Computed values

Calculations on Ti on W's site in free-standing monolayer WSe2 (2H) under 2% biaxial compression with rev-vdW-DF2 yield a most stable charge state for E_F at midgap of -1 e.